Calculated properties

[r²SCAN] beta-Ga2O3 (C2/m), (Li(Ga)–Li(Ga)) defect complex, defect charge 0, Ga site with CN = 4, host d(Ga–O) = 1.84–1.87 Å (remark: such values missed their lab check, which had only other elements): initial-state Ga 2p core-level binding-energy shift relative to the perfect crystal, averaged over 4 atoms 3.5 Å from the defect center = 0.45 eV, initial-state Ga 2p core-level binding-energy shift relative to the perfect crystal, averaged over 2 atoms 4.1 Å from the defect center = -0.21 eV
[r²SCAN] zinc-blende GaAs, (Be(Ga)–v(As)) defect complex, q = 0 (remark: such values missed their lab check, which had only other elements; one k-point can split like atoms by about 0.3 eV): initial-state Ga 2p core-level binding-energy shift relative to the perfect crystal, averaged over 2 atoms 2.9 Å from the defect center = 0.42 eV, initial-state ΔBE(Ga 2p) vs. defect-free crystal (single atom at r = 3.6 Å from defect center) = 0.66 eV, initial-state Ga 2p core-level binding-energy shift relative to the perfect crystal, averaged over 2 atoms 4.0 Å from the defect center = -0.05 eV, initial-state Ga 2p core-level binding-energy shift relative to the perfect crystal, averaged over 3 atoms 4.8 Å from the defect center = -0.04 eV